cubic Ag2Se (No. 214) / DFT-r2SCAN / bulk elastic modulus 57 GPa
orthorhombic Mo3B4 (No. 71) / DFT-PBEsol / bulk elastic modulus 327 GPa
cubic WIrGa (No. 216) / DFT-r2SCAN / bulk elastic modulus 232 GPa
orthorhombic NaAg3Si2O6 (No. 29) / r²SCAN+rVV10 / bulk elastic modulus 93 GPa
KNaSi2 (I41/acd) / DFT-r2SCAN / bulk elastic modulus 22 GPa
NaHf5Al4C8 (R-3m) / DFT-r2SCAN / bulk elastic modulus 162 GPa
monoclinic Cu2FeAlO4 (No. 13) / r²SCAN+U / bulk elastic modulus 171 GPa
cubic HfZr6TaN8 (No. 225) / DFT-PBEsol / bulk elastic modulus 283 GPa
Li4Ge9O20 (I41/a) / r²SCAN+U / bulk elastic modulus 61 GPa
Ta5As4Se (P-6m2) / DFT-r2SCAN / bulk elastic modulus 182 GPa
rhombohedral MoO2Cl2 (No. 155) / DFT-r2SCAN / bulk elastic modulus 12 GPa
cubic Sc4SnSb3 (No. 221) / r²SCAN+rVV10 / bulk elastic modulus 71 GPa
trigonal HfZrO (No. 157) / DFT-r2SCAN / bulk elastic modulus 177 GPa
orthorhombic KMn2HTe2 (No. 59) / r²SCAN+rVV10 / bulk elastic modulus 20 GPa
TbFe4As3 (C2/m) / DFT-r2SCAN / bulk elastic modulus 90 GPa
orthorhombic Zn4In2As3I5 (No. 25) / DFT-r2SCAN / bulk elastic modulus 29 GPa
orthorhombic SnBrF (No. 19) / DFT-r2SCAN / bulk elastic modulus 12 GPa
tetragonal CaYC4 (No. 141) / DFT-r2SCAN / bulk elastic modulus 90 GPa
GeBr2Cl2 (F-43m) / r²SCAN+rVV10 / bulk elastic modulus 6 GPa
tetragonal Li2CaTiO4 (No. 121) / DFT-r2SCAN / bulk elastic modulus 86 GPa
triclinic Si2TeS (No. 1) / r²SCAN+rVV10 / bulk elastic modulus 25 GPa
monoclinic K2SiS4 (No. 15) / DFT-r2SCAN / bulk elastic modulus 16 GPa
La2ZnSnO6 (P21/c) / DFT-r2SCAN / bulk elastic modulus 155 GPa
Cs8Cd9Te15 (Cm) / r²SCAN+rVV10 / bulk elastic modulus 18 GPa
orthorhombic YTcRu (No. 63) / DFT-r2SCAN / bulk elastic modulus 175 GPa
tetragonal Cu2Pt2O3 (No. 141) / r²SCAN+U / bulk elastic modulus 159 GPa
triclinic BiAsO3 (No. 2) / r²SCAN+D4 / bulk elastic modulus 36 GPa
Hf3Ta4Mo4Re (R3m) / DFT-r2SCAN / bulk elastic modulus 207 GPa
monoclinic Ca3Bi2Te6 (No. 10) / r²SCAN+rVV10 / bulk elastic modulus 32 GPa
triclinic Zr3TiPt4 (No. 1) / DFT-PBEsol / bulk elastic modulus 183 GPa
tetragonal TiV4C (No. 139) / DFT-PBEsol / bulk elastic modulus 211 GPa
monoclinic SbSF (No. 14) / r²SCAN+rVV10 / bulk elastic modulus 17 GPa